K6B2AsP3 in P1 / HISS (remark: doubtful: it includes the strain energy of another functional's geometry) / mixing energy relative to K3BP2 and K3BAs2 in the C2/c structure: 0.175 meV/atom